{"formula": "dried amorphous SiO2, with strained, exposed Si and 1.4 free OH per nm²", "case": "surface O atom (bonded to H and Si, and to Al of the adsorbate; level with the adsorbate-free surface's top heavy atom) beside intact adsorbed AlEt3, coverage 0.69 per nm²", "xc": "r2SCAN on r2SCAN+rVV10 geometries", "remark": "one small patch, and a learned potential made the glass; the surface is metastable, as it has a lower form; at best metastable, as a reacted form is lower", "Bader atomic charge q(O) in the electronic ground state [e]": -1.50, "net Bader charge of the core-ionized oxygen atom, core-hole charge included [e]": -1.06}
{"formula": "monoclinic ZrO2", "sg": "#14", "case": "strontium on the zirconium site adjacent to tantalum on the zirconium site, net charge -1 e", "xc": "r2SCAN", "Bader effective charge of an individual O atom at a distance of 4.1 Å from the defect center [e]": -1.35, "average net Bader charge of 3 zirconium atoms at a distance of 4.5 Å from the defect centre [e]": 2.65, "Bader effective charge of an individual O atom at a distance of 5.8 Å from the defect center [e]": -1.29}
{"formula": "hydroxylated (001) surface of monoclinic HfO2 with 7.6 bridging OH groups per nm²", "case": "O atom (bonded to O and Hf of the surface; accepting an H bond from O) of adsorbed atomic O, adsorbate coverage of 0.95 per nm²", "xc": "r2SCAN on r2SCAN+rVV10 geometries", "remark": "less sure, as electrons probably drifted into a level that the hole pulls down", "net Bader charge of the core-ionized oxygen atom, core-hole charge included [e]": -0.32, "ΔN_Bader of the adsorbate (core-hole state minus ground state, overestimates charge transfer)": 0.71}
{"formula": "hydroxylated hexagonal La2O3(0001) (10.0 OH/nm²)", "case": "O atom (in CHO2; bonded to C; accepting an H bond from O) of reacted HCOOH (split into CHO2 (on La) and H (on O)), adsorbate coverage of 0.83 per nm²", "xc": "r2SCAN on r2SCAN+rVV10 geometries", "remark": "one of several forms of this termination; the surface is metastable, as it has a lower form; other products may be lower", "Bader atomic charge q(O) in the electronic ground state [e]": -1.24}
{"formula": "In2O3(111) (bixbyite, hydroxylated, bridging OH: 3.4 nm⁻²)", "case": "surface O atom (bonded to H and 3 In; donating an H bond to F; 0.9 Å below the adsorbate-free surface's top heavy atom) beside reacted HF (split into F (on In) and H (on O)), adsorbate coverage of 0.56 per nm²", "xc": "r2SCAN on r2SCAN+rVV10 geometries", "remark": "other products may be lower", "Bader atomic charge q(O) in the electronic ground state [e]": -1.31, "net Bader charge of the core-ionized oxygen atom, core-hole charge included [e]": -0.86}
{"formula": "β-Ga2O3", "sg": "#12", "case": "indium on the gallium site adjacent to a hydrogen interstitial defect, defect charge +1, Ga site with CN = 6, host d(Ga–O) = 1.94–2.07 Å", "xc": "r2SCAN", "Bader effective charge of an individual O atom at a distance of 3.6 Å from the defect center [e]": -1.31, "Bader effective charge of an individual O atom at a distance of 3.7 Å from the defect center [e]": -1.29, "Bader effective charge of an individual Ga atom at a distance of 3.7 Å from the defect center [e]": 2.00}